First-principles data

monolayer boron phosphide on a polar monolayer of CuInP2Se6, 2×2 on 1×1 cells, the polar layer strained to fit, the polar layer's dipole towards boron phosphide, which lies on its side with the Cu | optB86b-vdW (remark: not checked against measurements) | electrostatic potential step (vacuum above minus below): 0.428 V